r²SCAN molecular dynamics run on reconstructed bare m-HfO2 (001), with O swapped for 2 Br at 0.9 nm⁻², recoil ejection of Hf from the surface, kick along the outward normal to the Hf atom, which has 5 Hf-O and 1 Hf-Br bonds to the surface and lies 1.92 Å below the highest atom, 1.06 nm² cell at 0 K (remark: not checked against measurements; may be off, as the trajectory didn't conserve energy well) finished: outward E_kin of HfO2 after escape (estimate for 14.96 eV recoil) = 0.34 eV